ordered SnSe0.75S0.25 (Pm-3m)
functional: DFT-HSE06
remark: doubtful: it includes the strain energy of another functional's geometry
ΔE_mix vs. Fm-3m SnSe and Fm-3m SnS: 10.42 meV/atom

ordered SnSe0.5S0.5 (P4/mmm)
functional: DFT-PBEsol
remark: doubtful: the cell and its end members may not have kept one structure
ΔE_mix vs. Fm-3m SnSe and Fm-3m SnS: 14.10 meV/atom